Computed values

stannous sulfate (SnSO₄) (space group No. 2), (011) surface, terminated by Sn over 2 O, from the bulk band edges / r2SCAN+rVV10 / ionization potential (IP) 5.2 eV
NbTaC (space group No. 156) / r²SCAN / volume 14 Å^3/atom
V₀.₃₇₅Ga₀.₆₂₅N (space group No. 186), random mixed crystal / r²SCAN / formation energy from the elements -0.7 eV atom⁻¹
β-zinc oxalate, chlorine at the oxygen position, site multiplicity 4, Wyckoff letter e, coordinates 0.2 0.2 0.82 / r2SCAN with HSE06 band edges / unpaired-spin count for q = +1 0.00 / unpaired-spin count for q = 0 1 / unpaired-spin count for q = -1 0.00